Computed values

compound & space group & theory & pressure coefficient of the band gap dE_g/dP [meV/GPa] & calculated derivative of the band gap with respect to ln V [eV] & calculated logarithmic volume derivative of the minimum direct bandgap [eV] & bulk modulus B [GPa] \\
\hline
Zr3Pd3Sb4 & I-43d & r2SCAN & -1.4 & 0.17 & -1.00 & 123 \\